Computed values

Within harmonic transition-state theory on rev-vdW-DF2, the reaction of adsorbed HCOOH with adsorbed I to give adsorbed HCOO and adsorbed HI on Mo(110) pre-covered with 5.3 I atoms per nm² (slab cell with a surface area of 1.12 nm²) (remark: this method missed its lab check on clean surfaces' barriers; the layer rearranges into a higher form than its reference, and a lower one may exist) is found to have a 200 °C forward rate constant per site at unit coverages, log10(k/s⁻¹) of 0.3, a 300 °C forward rate constant per site at unit coverages, log10(k/s⁻¹) of 2.8, a 400 °C forward rate constant per site at unit coverages, log10(k/s⁻¹) of 4.5 and a log10 of the reverse rate coefficient in s⁻¹ per surface site at 300 °C, for unit coverages of the reacting species of 6.7. Within RPBE on PBEsol geometries, cobalt replacing platinum at the 60-degree (1/2)⟨110⟩ dislocation in Pt (platinum) in Fm-3m, No. 225 (b = 1/2⟨110⟩, line direction ⟨110⟩, slip plane (111), defect spacing of 8.3 Å along the line) (remark: the same calculation in r2SCAN missed its lab check in other metals) is found to have a defect–dislocation interaction energy, with attraction counted as positive of 0.03 eV.